At the HSE06@PBE level, a sheet of LaLuGeI2 (+1.2% biaxial strain in its plane) shows a theoretical lowest direct band-gap energy E_dir of 1.053 eV. According to HSE06@PBE, tetragonal Hf₃ZrSe₈ [P-42m] has a theoretical lowest direct band-gap energy E_dir of 1.265 eV. According to DFT-r2SCAN, trigonal GeSSe [P3m1] has a theoretical lowest direct band-gap energy E_dir of 1.004 eV. According to HSE06@PBE, tetragonal HfZrSiGeO₈ [I-4m2] ((001) plane strained biaxially by +1.2%) has a theoretical lowest direct band-gap energy E_dir of 6.528 eV. According to AM05, trigonal Rb₂HfF₆ [P-3m1] has a theoretical lowest direct band-gap energy E_dir of 7.150 eV. According to GLLB-SC, sphalerite (ZnS) ((001) plane strained biaxially by +1.5%) has a theoretical lowest direct band-gap energy E_dir of 3.582 eV. In the lab, unstrained ZnS (sphalerite, F-43m) shows a band gap of 3.6 eV (at Γ). At the DFT-HSE06 level, tetragonal BiSi₂NbO₈ [I-4m2] (+2.25% strain applied along the [001] axis) shows a theoretical lowest direct band-gap energy E_dir of 1.929 eV. At the DFT-HSE06 level, cubic PbTiO3 [Pm-3m] (started as Pmmm) shows a theoretical lowest direct band-gap energy E_dir of 2.731 eV.